DFT results

compound; space group; case; functional; remark; result
AlCoCu2; R-3m, No. 166; -; PBE; -; magnetic moment 0.41 μB/atom
BaO6SnSrTi; P42/mmc, No. 131; -; MACE-MPA-0 (machine-learned potential); doubtful: the cells may differ in a second way, such as a distortion that only some of them made, so their differences needn't come from the stated change; average volume per atom 13.4 Å³/atom
B2 titanium monoaluminide; -; -; PBE; -; average volume per atom 16.2 Å³/atom
ordered CdTe0.5Se0.5; P-4m2, No. 115; under biaxial strain of -1.2% in the (110) plane; PET-OMat-S (machine-learned potential); -; "ΔE vs. the undeformed cell 1.260 meV per atom; mean in-plane stress (negative in compression) -0.501 GPa"
SnGeSeTe; -; sheet, +3% uniaxial strain along a shortest lattice vector; rev-vdW-DF2; -; in-plane transverse strain -2.547 %
B5CCe; P4mm, No. 99; -; MACE-MPA-0 (machine-learned potential); without LO-TO splitting; highest optical phonon frequency at Γ 1363 1/cm
δ-CuTi; -; +3.6% [100] uniaxial strain, lateral dimensions fixed; PET-OMat-S (machine-learned potential); without LO-TO splitting; highest optical phonon frequency at Γ 193 1/cm
rhombohedral perovskite potassium metaniobate; -; under biaxial strain of +1.6% in the (0001) plane, other dimensions fixed; GW (G0W0 from PBE); -; calculated Eg 4.12 eV
CoF4Pd; Cmmm, No. 65; -; SevenNet-0 (machine-learned potential); without LO-TO splitting; highest optical phonon frequency at Γ 389 1/cm
Co4HfZrSi4; C2/m; -3% uniaxial strain along [100]; PBE; -; D(E) averaged from about 0.2 eV below to about 0.2 eV above EF 0.561 states/eV per atom
ordered Hf0.25Zr0.75O2; P-42m, No. 111; -; r2SCAN+rVV10; -; calculated min. direct gap 4.742 eV
ordered In0.5Ga0.5TeH; Pmm2, No. 25; -; PBEsol; -; "crystallographic density Dx 6.468 g/cm^3; mean NN distance 2.265 Å; cell length a 3.213 Å; b-axis lattice constant 4.220 Å; c-axis length 8.364 Å; In-site bond length averaged over the 2 nearest neighbours 1.901 Å"
CdO2Sn; P4mm, No. 99; -; r2SCAN+rVV10; -; me* 0.33 mₑ
B2 AlIr; Pm-3m, No. 221; -; r²SCAN; -; incompressibility 254 GPa
CuK2P; Cmcm, No. 63; -; PBEsol; -; average volume per atom 25.4 Å³/atom
ordered Sn0.5Ge0.25Si0.25; Pmm2, No. 25; under biaxial strain of +2% in the (001) plane; PET-OMat-S (machine-learned potential); -; "ΔE vs. the undeformed cell 5.666 meV per atom; mean in-plane stress (negative in compression) 1.553 GPa"
Mo2S6W; -; 2D sheet, biaxially strained in plane by +3.6%; HSE06; -; ionization potential (IP) 6.10 eV
HfSi4Ta; F222, No. 22; shear strain of +2.4% between the [100] and [010] directions; PBE; -; "D(E) averaged from about 0.2 eV below to about 0.2 eV above EF 0.230 states/eV per atom; ΔE vs. the undeformed cell 3.018 meV per atom; shearing stress 2.614 GPa"
ordered W0.75Mo0.25Se2; Pmm2, No. 25; under biaxial strain of -2% in the (010) plane; GFN1-xTB (tight binding); -; average volume per atom 18.4 Å³/atom
S5SeZr3; P3m1, No. 156; -; PBE+D3(BJ); -; me* 0.56 mₑ
ordered Ga0.2Al0.8; I4/mmm, No. 139; -; vdW-DF-cx; doubtful; D(E) averaged from about 0.2 eV below to about 0.2 eV above EF 0.397 states/eV per atom
CoPtSi4; P4/mmm, No. 123; -; PBE; -; "crystallographic density Dx 7.009 g/cm^3; mean NN distance 2.364 Å; cell length a 3.860 Å; c-axis length 5.825 Å; Pt-site bond length averaged over the 8 nearest neighbours 2.504 Å"
InPbSi; P63/mmc, No. 194; pressure: 1.5 GPa; MACE-MPA-0 (machine-learned potential); -; average volume per atom 24.7 Å³/atom
ordered In0.25Ga0.75Sb; Pmm2, No. 25; -; PET-OMAD-S (machine-learned potential); -; lowest Γ-point phonon frequency excluding acoustic modes (imaginary reported as negative) 39.71 1/cm